Computed values

With rev-vdW-DF2, we obtain for the surface reaction Ir(CH2CHCH2)2(CH2CHCH)_ads → Ir(CH2CHCH2)2_ads + CH2CHCH_ads over Ir(211) an Ir-C bond length in the transition state (breaking bond) of 2.62 Å, a magnitude of the TS imaginary frequency with the slab atoms held fixed of 202 cm-1, a net QTAIM charge on the adsorbate in the transition state of -0.44 e and a zero-point energy contribution to the forward activation barrier of -0.02 eV.